Computed values

Q: What does PBEsol give for BiSrBaF (#129) (on the lattice of BaCaBiF) (remark: without LO-TO splitting)?
A: The highest zone-center phonon is 214 cm-1.

Q: What does r²SCAN give for AgRh₂La₂ (#10) (-2.4% biaxial strain in the (001) plane)?
A: The lattice constant a is 3.929 Å, the lattice constant b is 3.787 Å, the lattice constant c is 7.960 Å, the density is 8.553 g/cm³, the mean distance to the nearest neighbour is 2.788 Å and the shortest distance from La to its first shell of neighbours is 2.795 Å.